Relaxed structures from a DFT study of these cases:
- the reaction Al* + THF(g) → Al(THF)* at the added Al atom (originally bonded to 5 F) on α-AlF3(01-12) with one added AlF3 unit
- the reaction Al(THF)* + 3 F* → AlF3(THF)(g) at the added Al atom (originally bonded to 5 F) on α-AlF3(01-12) with one added AlF3 unit
- the reaction Al* + 3 F* → AlF3(g) at the added Al atom (originally bonded to 5 F) on α-AlF3(01-12) with one added AlF3 unit
- the reaction Al* + 3 F* + THF(g) → AlF3(THF)(g) at the added Al atom (originally bonded to 5 F) on α-AlF3(01-12) with one added AlF3 unit
- the etch reaction AlF3(s) + THF(g) → AlF3(THF)(g) of bulk AlF3 (R-3c)
- the added Al atom (originally bonded to 5 F) carrying 1 THF on α-AlF3(01-12) with one added AlF3 unit

They can include metastable forms and reference structures, such as a clean host or a free molecule. Learned potentials proposed many of the starting structures, and made any amorphous part.

A slab (Al49C4F147H8O), relaxed in r2SCAN+rVV10 with the first 56 atoms held:
209
Lattice="13.872 0 0 0.5614 13.8607 0 0 0 32.5" pbc="T T F"
F 6.68 0.451 6
F 13.616 0.451 6.001
F 3.353 3.916 6
F 10.285 3.914 6.001
F 6.958 7.379 6.001
F 13.898 7.383 6
F 3.633 10.847 6
F 10.57 10.849 6.001
F 1.965 0.369 7.363
F 8.901 0.369 7.363
F 3.991 1.794 7.396
F 10.927 1.794 7.397
F 5.574 3.834 7.363
F 12.509 3.834 7.362
F 0.663 5.26 7.395
F 7.6 5.259 7.396
F 2.246 7.3 7.363
F 9.181 7.299 7.362
F 4.272 8.725 7.396
F 11.207 8.725 7.395
F 5.854 10.765 7.363
F 12.791 10.765 7.363
F 0.944 12.19 7.396
F 7.88 12.19 7.396
Al 0.153 0.141 7.579
Al 7.089 0.141 7.579
Al 3.762 3.606 7.579
Al 10.697 3.606 7.58
Al 0.434 7.072 7.579
Al 7.37 7.071 7.579
Al 4.042 10.536 7.579
Al 10.978 10.537 7.579
Al 3.605 0.18 7.966
Al 10.541 0.18 7.967
Al 0.277 3.646 7.966
Al 7.214 3.645 7.967
Al 3.886 7.111 7.966
Al 10.822 7.111 7.965
Al 0.559 10.576 7.966
Al 7.494 10.576 7.966
F 6.93 1.913 8.076
F 13.866 1.913 8.076
F 2.002 3.298 8.083
F 8.938 3.297 8.086
F 3.603 5.378 8.076
F 10.539 5.378 8.075
F 5.611 6.763 8.085
F 12.546 6.763 8.082
F 7.211 8.843 8.075
F 14.147 8.843 8.077
F 2.283 10.227 8.084
F 9.219 10.228 8.083
F 3.883 12.308 8.076
F 10.819 12.308 8.077
F 5.891 13.693 8.084
F 12.827 13.693 8.084
F 4.141 3.339 9.425
F 11.074 3.341 9.423
F 0.81 6.801 9.419
F 7.747 6.807 9.425
F 4.425 10.263 9.419
F 11.353 10.271 9.423
F 8.037 13.735 9.422
F 1.077 13.753 9.455
F 3.294 0.616 9.608
F 10.244 0.604 9.62
F 6.897 4.07 9.615
F 13.839 4.055 9.618
F 3.573 7.531 9.616
F 10.506 7.535 9.615
F 7.182 11 9.615
F 14.115 10.994 9.614
F 5.469 0.604 10.854
F 12.4 0.598 10.939
F 0.67 2.009 10.933
F 7.606 2.019 10.887
F 2.132 4.059 10.874
F 9.06 4.066 10.872
F 4.274 5.477 10.891
F 11.206 5.484 10.884
F 5.736 7.527 10.879
F 12.668 7.53 10.877
F 0.947 8.938 10.865
F 7.882 8.949 10.885
F 2.414 10.983 10.869
F 9.344 10.995 10.882
F 4.573 12.406 10.861
F 11.494 12.413 10.889
Al 7.214 0.279 11.137
Al 3.879 3.737 11.143
Al 10.814 3.743 11.139
Al 0.55 7.205 11.135
Al 7.487 7.21 11.14
Al 4.162 10.669 11.131
Al 11.099 10.674 11.14
Al 0.283 0.267 11.213
Al 3.755 0.276 11.323
Al 0.698 10.664 11.346
Al 10.684 0.283 11.362
Al 0.415 3.743 11.355
Al 7.35 3.749 11.35
Al 4.021 7.207 11.351
Al 10.957 7.213 11.352
Al 7.631 10.679 11.352
F 3.506 2.034 11.619
F 10.422 2.047 11.616
F 5.598 3.421 11.613
F 12.528 3.428 11.613
F 7.1 5.511 11.616
F 14.032 5.511 11.599
F 2.268 6.885 11.611
F 9.202 6.89 11.613
F 3.777 8.971 11.613
F 10.705 8.975 11.615
F 12.812 10.341 11.608
F 5.878 10.351 11.612
F 7.38 12.443 11.614
F 14.323 12.414 11.619
F 2.582 13.789 11.603
F 9.486 13.818 11.611
F 6.909 0.744 12.884
F 3.577 4.186 12.889
F 10.483 4.209 12.872
F 7.18 7.677 12.879
F 14.113 7.668 12.873
F 3.858 11.142 12.867
F 10.785 11.141 12.876
F 4.229 0.004 13.028
F 13.895 0.673 12.955
F 11.026 0.013 13.088
F 0.826 3.526 13.062
F 7.73 3.48 13.074
F 4.412 6.929 13.069
F 11.34 6.94 13.073
F 1.096 10.344 13.054
F 8.008 10.41 13.076
F 2.198 0.682 14.241
F 1.25 12.48 14.312
F 11.19 2.153 14.447
F 5.712 4.107 14.43
F 12.644 4.133 14.352
F 0.939 5.626 14.442
F 7.861 5.615 14.418
F 2.397 7.577 14.406
F 9.328 7.564 14.428
F 4.548 9.071 14.377
F 11.474 9.075 14.416
F 12.944 11.021 14.391
F 8.121 12.545 14.412
Al 7.304 0.421 14.537
F 9.049 0.621 14.502
F 4.272 2.151 14.503
Al 3.965 3.899 14.548
Al 10.914 3.891 14.515
Al 0.652 7.358 14.524
Al 7.585 7.352 14.528
Al 4.255 10.802 14.515
Al 11.204 10.813 14.519
F 5.997 11.028 14.455
Al 0.462 0.367 14.686
Al 3.876 0.384 14.803
Al 10.848 0.391 14.927
Al 0.529 3.871 14.9
Al 7.482 3.872 14.912
Al 4.157 7.34 14.904
Al 11.096 7.33 14.917
Al 0.842 10.804 14.88
Al 7.771 10.794 14.92
F 0.227 2.107 15.039
F 5.658 0.116 15.126
F 12.612 0.066 15.07
F 7.17 2.069 15.129
F 2.34 3.581 15.114
F 9.282 3.569 15.096
F 3.849 5.546 15.141
F 10.785 5.531 15.14
F 5.958 7.032 15.099
F 12.894 7.035 15.096
F 0.53 9 15.135
F 7.463 8.997 15.139
F 2.644 10.475 15.111
F 9.57 10.493 15.086
F 4.121 12.471 15.077
F 11.08 12.445 15.156
F 1.018 0.104 16.36
F 3.482 0.71 16.454
F 10.593 0.796 16.531
F 7.197 4.276 16.5
F 14.025 4.277 16.471
F 10.807 7.75 16.5
F 3.872 7.783 16.481
F 0.525 11.219 16.467
F 7.511 11.222 16.505
H 13.098 1.681 17.616
Al 2.052 0.647 17.739
F 2.15 2.301 17.855
H 12.563 13.091 18.029
H 0.916 12.348 18.538
F 3.363 13.249 18.513
C 13.294 1.542 18.682
O 0.5 0.55 18.82
H 11.173 1.295 19.012
H 13.664 2.471 19.106
C 12.873 13.286 19.057
C 14.367 13.1 19.2
C 12.118 0.905 19.386
H 12.318 12.622 19.719
H 0.811 12.917 20.227
H 12.177 1.076 20.463

A slab (Al49C4F147H8O), relaxed in r2SCAN+rVV10 with the first 56 atoms held:
209
Lattice="13.872 0 0 0.5614 13.8607 0 0 0 32.5" pbc="T T F"
F 6.68 0.451 6
F 13.616 0.451 6.001
F 3.353 3.916 6
F 10.285 3.914 6.001
F 6.958 7.379 6.001
F 13.898 7.383 6
F 3.633 10.847 6
F 10.57 10.849 6.001
F 1.965 0.369 7.363
F 8.901 0.369 7.363
F 3.991 1.794 7.396
F 10.927 1.794 7.397
F 5.574 3.834 7.363
F 12.509 3.834 7.362
F 0.663 5.26 7.395
F 7.6 5.259 7.396
F 2.246 7.3 7.363
F 9.181 7.299 7.362
F 4.272 8.725 7.396
F 11.207 8.725 7.395
F 5.854 10.765 7.363
F 12.791 10.765 7.363
F 0.944 12.19 7.396
F 7.88 12.19 7.396
Al 0.153 0.141 7.579
Al 7.089 0.141 7.579
Al 3.762 3.606 7.579
Al 10.697 3.606 7.58
Al 0.434 7.072 7.579
Al 7.37 7.071 7.579
Al 4.042 10.536 7.579
Al 10.978 10.537 7.579
Al 3.605 0.18 7.966
Al 10.541 0.18 7.967
Al 0.277 3.646 7.966
Al 7.214 3.645 7.967
Al 3.886 7.111 7.966
Al 10.822 7.111 7.965
Al 0.559 10.576 7.966
Al 7.494 10.576 7.966
F 6.93 1.913 8.076
F 13.866 1.913 8.076
F 2.002 3.298 8.083
F 8.938 3.297 8.086
F 3.603 5.378 8.076
F 10.539 5.378 8.075
F 5.611 6.763 8.085
F 12.546 6.763 8.082
F 7.211 8.843 8.075
F 14.147 8.843 8.077
F 2.283 10.227 8.084
F 9.219 10.228 8.083
F 3.883 12.308 8.076
F 10.819 12.308 8.077
F 5.891 13.693 8.084
F 12.827 13.693 8.084
F 11.078 3.338 9.419
F 0.812 6.81 9.422
F 7.749 6.805 9.424
F 4.419 10.262 9.421
F 11.357 10.271 9.424
F 1.088 13.736 9.427
F 8.032 13.727 9.42
F 4.123 3.356 9.454
F 3.286 0.603 9.609
F 10.236 0.602 9.618
F 6.905 4.07 9.614
F 13.849 4.076 9.613
F 3.576 7.52 9.621
F 10.508 7.537 9.614
F 7.182 10.998 9.615
F 14.118 11.003 9.616
F 5.459 0.582 10.877
F 12.399 0.604 10.898
F 0.667 2.016 10.881
F 7.617 2.006 10.867
F 2.136 4.065 10.93
F 9.068 4.064 10.862
F 4.277 5.476 10.936
F 11.21 5.486 10.88
F 5.737 7.524 10.881
F 12.671 7.538 10.876
F 7.883 8.944 10.883
F 0.949 8.954 10.879
F 2.411 10.997 10.885
F 9.348 10.993 10.877
F 4.556 12.399 10.859
F 11.498 12.412 10.887
Al 0.277 0.28 11.148
Al 7.216 0.274 11.133
Al 10.814 3.744 11.134
Al 0.552 7.214 11.138
Al 7.487 7.201 11.14
Al 4.162 10.666 11.138
Al 11.1 10.674 11.141
Al 3.888 3.733 11.211
Al 3.742 0.266 11.327
Al 7.359 3.737 11.349
Al 0.413 3.752 11.345
Al 7.635 10.672 11.349
Al 10.684 0.282 11.356
Al 4.023 7.206 11.363
Al 10.96 7.213 11.35
Al 0.696 10.681 11.352
F 3.495 2.013 11.617
F 10.427 2.044 11.615
F 5.62 3.392 11.606
F 12.527 3.425 11.593
F 7.109 5.502 11.617
F 14.028 5.519 11.606
F 2.265 6.897 11.622
F 9.207 6.89 11.614
F 3.773 8.975 11.611
F 10.71 8.977 11.617
F 5.88 10.351 11.613
F 12.816 10.353 11.616
F 7.389 12.436 11.616
F 14.315 12.442 11.616
F 2.553 13.803 11.604
F 9.493 13.81 11.613
F 6.908 0.74 12.868
F 13.882 0.735 12.898
F 10.502 4.211 12.869
F 7.18 7.673 12.876
F 14.113 7.7 12.87
F 3.859 11.127 12.886
F 10.789 11.137 12.88
F 3.639 4.145 12.954
F 4.667 13.768 13.042
F 11.084 0.008 13.074
F 0.755 3.471 13.053
F 7.787 3.451 13.056
F 11.349 6.947 13.072
F 4.415 6.987 13.085
F 1.085 10.417 13.075
F 8.03 10.404 13.069
F 4.249 2.044 14.244
F 5.773 4.075 14.345
F 9.073 0.644 14.394
F 11.207 2.149 14.41
F 12.643 4.124 14.409
F 0.926 5.63 14.354
F 7.889 5.609 14.392
F 9.335 7.576 14.426
F 11.481 9.079 14.43
F 6.01 11.041 14.396
F 12.94 11.04 14.431
F 8.185 12.537 14.418
F 1.217 12.555 14.422
Al 7.339 0.416 14.51
Al 10.908 3.885 14.518
Al 7.592 7.34 14.521
Al 0.652 7.359 14.513
F 2.395 7.587 14.461
F 4.547 9.079 14.5
Al 4.271 10.815 14.536
Al 11.197 10.817 14.529
Al 0.373 0.436 14.567
F 2.133 0.623 14.565
Al 4.04 3.801 14.687
Al 3.929 0.376 14.823
Al 10.826 0.406 14.912
Al 0.542 3.883 14.879
Al 7.484 3.862 14.897
Al 4.161 7.301 14.93
Al 11.097 7.328 14.915
Al 0.833 10.809 14.914
Al 7.773 10.791 14.904
F 2.295 3.534 15.002
F 5.704 0.058 15.05
F 12.616 0.089 15.117
F 7.192 2.047 15.14
F 0.193 2.092 15.108
F 9.289 3.554 15.101
F 3.852 5.534 15.09
F 10.777 5.532 15.127
F 5.974 7.017 15.114
F 12.9 7.033 15.1
F 0.523 9.008 15.128
F 7.461 8.992 15.121
F 2.638 10.515 15.104
F 9.572 10.488 15.11
F 11.068 12.464 15.131
F 4.162 12.469 15.172
F 4.346 3.301 16.377
F 0.256 4.385 16.448
F 10.519 0.827 16.49
F 3.817 0.862 16.481
F 7.209 4.305 16.479
F 3.884 7.665 16.541
F 10.81 7.73 16.504
F 0.559 11.223 16.501
F 7.454 11.2 16.484
F 1.823 1.982 17.438
Al 3.444 2.345 17.628
H 4.44 5.452 17.741
O 3.076 4.04 18.399
H 1.781 6.414 18.375
H 1.022 4.101 18.503
C 4.149 5.011 18.692
F 4.459 1.796 18.811
C 1.857 4.408 19.124
H 4.983 4.457 19.121
C 2.02 5.897 19.308
H 3.898 7.025 19.436
C 3.511 6.025 19.624
H 1.856 3.87 20.077
H 1.38 6.288 20.098
H 3.699 5.765 20.668

A slab (Al49C4F147H8O), relaxed in r2SCAN+rVV10 with the first 56 atoms held:
209
Lattice="13.872 0 0 0.5614 13.8607 0 0 0 32.5" pbc="T T F"
F 6.68 0.451 6
F 13.616 0.451 6.001
F 3.353 3.916 6
F 10.285 3.914 6.001
F 6.958 7.379 6.001
F 13.898 7.383 6
F 3.633 10.847 6
F 10.57 10.849 6.001
F 1.965 0.369 7.363
F 8.901 0.369 7.363
F 3.991 1.794 7.396
F 10.927 1.794 7.397
F 5.574 3.834 7.363
F 12.509 3.834 7.362
F 0.663 5.26 7.395
F 7.6 5.259 7.396
F 2.246 7.3 7.363
F 9.181 7.299 7.362
F 4.272 8.725 7.396
F 11.207 8.725 7.395
F 5.854 10.765 7.363
F 12.791 10.765 7.363
F 0.944 12.19 7.396
F 7.88 12.19 7.396
Al 0.153 0.141 7.579
Al 7.089 0.141 7.579
Al 3.762 3.606 7.579
Al 10.697 3.606 7.58
Al 0.434 7.072 7.579
Al 7.37 7.071 7.579
Al 4.042 10.536 7.579
Al 10.978 10.537 7.579
Al 3.605 0.18 7.966
Al 10.541 0.18 7.967
Al 0.277 3.646 7.966
Al 7.214 3.645 7.967
Al 3.886 7.111 7.966
Al 10.822 7.111 7.965
Al 0.559 10.576 7.966
Al 7.494 10.576 7.966
F 6.93 1.913 8.076
F 13.866 1.913 8.076
F 2.002 3.298 8.083
F 8.938 3.297 8.086
F 3.603 5.378 8.076
F 10.539 5.378 8.075
F 5.611 6.763 8.085
F 12.546 6.763 8.082
F 7.211 8.843 8.075
F 14.147 8.843 8.077
F 2.283 10.227 8.084
F 9.219 10.228 8.083
F 3.883 12.308 8.076
F 10.819 12.308 8.077
F 5.891 13.693 8.084
F 12.827 13.693 8.084
F 11.065 3.34 9.413
F 0.814 6.816 9.415
F 7.742 6.806 9.429
F 4.426 10.242 9.411
F 11.358 10.276 9.43
F 8.052 13.726 9.417
F 4.117 3.356 9.466
F 1.074 13.756 9.461
F 3.281 0.628 9.594
F 10.262 0.599 9.627
F 6.889 4.062 9.616
F 13.833 4.086 9.598
F 3.578 7.505 9.626
F 10.495 7.544 9.611
F 7.191 10.998 9.617
F 14.119 11.002 9.617
F 5.48 0.589 10.829
F 4.57 12.387 10.807
F 0.662 2.018 10.911
F 7.621 2.011 10.882
F 2.133 4.066 10.923
F 9.041 4.061 10.85
F 11.191 5.494 10.873
F 5.729 7.513 10.899
F 12.659 7.548 10.855
F 7.879 8.941 10.892
F 0.956 8.963 10.873
F 2.419 10.988 10.87
F 9.355 10.995 10.89
F 11.513 12.418 10.905
F 12.414 0.618 10.964
F 4.262 5.462 10.963
Al 7.23 0.273 11.128
Al 10.79 3.75 11.121
Al 0.541 7.228 11.124
Al 7.481 7.2 11.147
Al 4.168 10.657 11.118
Al 11.111 10.68 11.149
Al 0.294 0.282 11.229
Al 3.874 3.722 11.236
Al 3.762 0.258 11.275
Al 0.393 3.763 11.303
Al 10.952 7.221 11.346
Al 10.702 0.288 11.377
Al 7.338 3.737 11.359
Al 4.012 7.192 11.374
Al 0.705 10.688 11.358
Al 7.641 10.672 11.351
F 3.504 1.996 11.629
F 10.415 2.051 11.62
F 5.605 3.389 11.617
F 12.503 3.439 11.566
F 7.101 5.503 11.621
F 14.008 5.536 11.573
F 2.25 6.902 11.625
F 9.2 6.894 11.619
F 3.781 8.963 11.614
F 10.709 8.983 11.622
F 12.824 10.347 11.625
F 5.886 10.35 11.608
F 7.394 12.437 11.616
F 14.321 12.434 11.627
F 2.592 13.779 11.591
F 9.506 13.81 11.619
F 10.41 4.226 12.838
F 14.082 7.741 12.845
F 6.932 0.742 12.867
F 7.173 7.658 12.894
F 3.868 11.115 12.856
F 10.807 11.15 12.892
F 4.812 13.738 12.947
F 0.078 0.658 12.999
F 0.758 3.518 12.982
F 3.651 4.105 13.01
F 11.095 0.032 13.106
F 7.684 3.478 13.097
F 4.391 6.924 13.1
F 11.341 6.951 13.073
F 8.033 10.388 13.073
F 1.107 10.46 13.09
F 12.574 4.237 14.158
F 2.246 0.681 14.259
F 4.29 2.034 14.311
F 0.91 5.681 14.259
F 9.105 0.639 14.448
F 11.228 2.193 14.445
F 9.322 7.548 14.43
F 2.382 7.589 14.435
F 4.552 9.033 14.433
F 11.489 9.094 14.428
F 6.018 10.997 14.413
F 12.968 11.068 14.449
F 8.207 12.523 14.387
Al 7.373 0.399 14.503
Al 10.873 3.916 14.469
F 7.832 5.594 14.469
Al 7.572 7.332 14.544
Al 0.635 7.404 14.481
Al 4.275 10.758 14.497
Al 11.224 10.838 14.541
F 5.69 4.032 14.613
F 1.304 12.584 14.578
Al 3.969 0.305 14.664
Al 0.417 3.977 14.722
Al 0.511 0.501 14.775
Al 3.93 3.755 14.787
Al 10.894 0.425 14.943
Al 4.133 7.273 14.933
Al 11.092 7.339 14.911
Al 0.862 10.843 14.949
Al 7.792 10.783 14.904
F 5.724 0.027 15.026
F 13.947 2.228 14.959
F 2.153 3.56 14.951
Al 7.461 3.836 14.967
F 4.153 12.435 15.044
F 9.272 3.549 15.07
F 10.77 5.535 15.147
F 5.944 7.013 15.133
F 12.898 7.051 15.093
F 0.521 9.03 15.114
F 7.474 8.984 15.148
F 2.662 10.473 15.116
F 9.592 10.498 15.111
F 12.673 0.133 15.179
F 7.196 2.015 15.159
F 3.784 5.497 15.18
F 11.105 12.479 15.165
F 13.87 4.497 16.27
F 3.736 0.628 16.371
F 1.294 0.807 16.49
F 10.578 0.852 16.525
F 3.785 3.063 16.537
F 3.846 7.702 16.52
F 10.816 7.75 16.501
F 7.487 11.234 16.477
F 7.297 4.224 16.579
F 0.558 11.149 16.558
Al 2.689 1.751 17.269
H 13.411 2.388 17.634
O 1.501 3.034 17.845
H 1.858 5.069 17.771
C 0.209 2.634 18.452
C 2 4.267 18.494
H 13.138 4.552 18.633
H 3.057 4.122 18.706
F 3.14 1.243 18.774
H 0.408 1.756 19.069
C 13.666 3.839 19.265
C 1.134 4.414 19.724
H 1.064 5.455 20.037
H 13.023 3.551 20.095
H 1.545 3.827 20.547

A slab (Al49C4F147H8O), relaxed in r2SCAN+rVV10 with the first 56 atoms held:
209
Lattice="13.872 0 0 0.5614 13.8607 0 0 0 32.5" pbc="T T F"
F 6.68 0.451 6
F 13.616 0.451 6.001
F 3.353 3.916 6
F 10.285 3.914 6.001
F 6.958 7.379 6.001
F 13.898 7.383 6
F 3.633 10.847 6
F 10.57 10.849 6.001
F 1.965 0.369 7.363
F 8.901 0.369 7.363
F 3.991 1.794 7.396
F 10.927 1.794 7.397
F 5.574 3.834 7.363
F 12.509 3.834 7.362
F 0.663 5.26 7.395
F 7.6 5.259 7.396
F 2.246 7.3 7.363
F 9.181 7.299 7.362
F 4.272 8.725 7.396
F 11.207 8.725 7.395
F 5.854 10.765 7.363
F 12.791 10.765 7.363
F 0.944 12.19 7.396
F 7.88 12.19 7.396
Al 0.153 0.141 7.579
Al 7.089 0.141 7.579
Al 3.762 3.606 7.579
Al 10.697 3.606 7.58
Al 0.434 7.072 7.579
Al 7.37 7.071 7.579
Al 4.042 10.536 7.579
Al 10.978 10.537 7.579
Al 3.605 0.18 7.966
Al 10.541 0.18 7.967
Al 0.277 3.646 7.966
Al 7.214 3.645 7.967
Al 3.886 7.111 7.966
Al 10.822 7.111 7.965
Al 0.559 10.576 7.966
Al 7.494 10.576 7.966
F 6.93 1.913 8.076
F 13.866 1.913 8.076
F 2.002 3.298 8.083
F 8.938 3.297 8.086
F 3.603 5.378 8.076
F 10.539 5.378 8.075
F 5.611 6.763 8.085
F 12.546 6.763 8.082
F 7.211 8.843 8.075
F 14.147 8.843 8.077
F 2.283 10.227 8.084
F 9.219 10.228 8.083
F 3.883 12.308 8.076
F 10.819 12.308 8.077
F 5.891 13.693 8.084
F 12.827 13.693 8.084
F 11.075 3.339 9.418
F 0.813 6.809 9.42
F 7.748 6.805 9.424
F 4.419 10.261 9.421
F 11.358 10.271 9.424
F 1.087 13.737 9.428
F 8.034 13.727 9.419
F 4.122 3.356 9.457
F 3.287 0.605 9.608
F 10.24 0.602 9.619
F 6.903 4.069 9.615
F 13.847 4.076 9.611
F 3.577 7.519 9.621
F 10.506 7.537 9.614
F 7.182 10.999 9.615
F 14.119 11.002 9.616
F 5.461 0.583 10.875
F 12.401 0.605 10.904
F 0.665 2.015 10.884
F 7.617 2.008 10.867
F 2.135 4.064 10.931
F 9.065 4.064 10.864
F 4.275 5.475 10.939
F 11.208 5.486 10.88
F 5.737 7.524 10.883
F 12.669 7.537 10.872
F 7.883 8.944 10.883
F 0.95 8.953 10.878
F 2.412 10.995 10.885
F 9.349 10.993 10.877
F 4.558 12.398 10.857
F 11.5 12.413 10.888
Al 7.217 0.275 11.132
Al 10.811 3.744 11.134
Al 0.551 7.214 11.135
Al 7.487 7.201 11.142
Al 4.163 10.666 11.138
Al 11.101 10.674 11.141
Al 0.279 0.277 11.152
Al 3.886 3.732 11.217
Al 3.743 0.266 11.324
Al 0.41 3.752 11.34
Al 7.635 10.673 11.349
Al 10.687 0.282 11.358
Al 7.355 3.738 11.351
Al 4.023 7.204 11.363
Al 10.959 7.213 11.35
Al 0.697 10.679 11.353
F 3.495 2.012 11.621
F 10.426 2.044 11.616
F 5.618 3.392 11.609
F 12.524 3.425 11.59
F 7.107 5.503 11.618
F 14.026 5.52 11.601
F 2.264 6.897 11.62
F 9.206 6.89 11.615
F 3.774 8.974 11.613
F 10.709 8.977 11.616
F 5.881 10.351 11.613
F 12.817 10.35 11.615
F 7.39 12.437 11.615
F 14.316 12.438 11.616
F 2.557 13.799 11.601
F 9.495 13.81 11.612
F 6.912 0.746 12.864
F 13.894 0.717 12.907
F 10.492 4.211 12.868
F 7.184 7.673 12.88
F 14.108 7.698 12.865
F 3.861 11.13 12.885
F 10.791 11.138 12.878
F 0.753 3.477 13.043
F 3.643 4.141 12.965
F 4.668 13.772 13.039
F 11.09 0.014 13.076
F 7.768 3.457 13.063
F 11.344 6.944 13.074
F 4.417 6.976 13.083
F 1.09 10.42 13.077
F 8.029 10.401 13.068
F 4.248 2.045 14.268
F 9.079 0.651 14.387
F 11.213 2.155 14.429
F 5.758 4.067 14.394
F 12.634 4.145 14.379
F 0.929 5.629 14.357
F 7.88 5.609 14.401
F 2.395 7.586 14.441
F 9.335 7.572 14.443
F 11.486 9.079 14.415
F 6.012 11.039 14.403
F 12.944 11.04 14.425
F 8.2 12.536 14.399
Al 7.347 0.414 14.504
Al 10.903 3.891 14.516
Al 7.59 7.342 14.528
Al 0.652 7.357 14.506
F 4.55 9.076 14.476
Al 4.272 10.809 14.533
Al 11.202 10.816 14.527
F 1.223 12.552 14.452
Al 0.379 0.436 14.585
F 2.14 0.626 14.574
Al 4.021 3.799 14.709
Al 3.937 0.366 14.82
Al 10.828 0.405 14.916
Al 0.523 3.885 14.862
Al 7.481 3.858 14.909
Al 4.159 7.303 14.921
Al 11.102 7.331 14.918
Al 0.834 10.803 14.921
Al 7.78 10.795 14.903
F 5.713 0.042 15.03
F 2.271 3.53 14.992
F 12.618 0.087 15.13
F 7.192 2.04 15.143
F 0.163 2.102 15.071
F 9.287 3.551 15.095
F 3.839 5.536 15.103
F 10.774 5.535 15.137
F 5.969 7.019 15.115
F 12.903 7.026 15.095
F 0.524 9 15.124
F 7.461 8.997 15.127
F 2.64 10.509 15.107
F 9.577 10.483 15.105
F 11.07 12.462 15.128
F 4.161 12.464 15.169
F 4.243 3.303 16.427
F 0.225 4.364 16.437
F 3.873 0.836 16.488
F 10.502 0.81 16.495
F 7.228 4.298 16.494
F 3.875 7.69 16.523
F 10.841 7.75 16.507
F 0.539 11.187 16.512
F 7.474 11.23 16.478
F 1.723 1.738 17.246
Al 3.286 2.267 17.578
H 4.02 5.326 17.753
H 1.874 6.432 17.982
O 2.632 3.895 18.304
H 0.615 3.59 18.528
C 3.406 5.093 18.618
F 4.18 1.795 18.885
C 2.326 6.101 18.918
C 1.44 3.868 19.174
H 2.708 6.976 19.442
H 4.04 4.877 19.483
C 1.334 5.28 19.748
H 0.317 5.661 19.674
H 1.607 3.105 19.936
H 1.626 5.289 20.799
